Simulation summary

A surface W atom (bonded to 10 W, and to N of the adsorbate; 0.1 Å above the adsorbate-free surface's top heavy atom; one of 2 alike) beside the adsorbed product of the step SiMe3* → SiMe2* + Me* (earlier: SiMe3(NMe2) dissociates at its bond to NMe2) on adsorbate-free W (110) facet (coverage 0.88 per nm²) was studied in r2SCAN ΔSCF on r2SCAN+rVV10 geometries (remark: its lab check passed, but had no case like this; the product may have lower forms), where its binding energy of the W 4f7/2 photoemission line (zero at the Fermi level, calibrated using one measured line) equals 31.19 eV, its XPS chemical shift of W 4f7/2 from the substrate component equals -0.20 eV, its initial-state term of ΔEB(W 4f7/2) relative to the substrate line equals -0.07 eV and its final-state component of the W 4f7/2 CLS (referenced to the substrate line) equals -0.13 eV.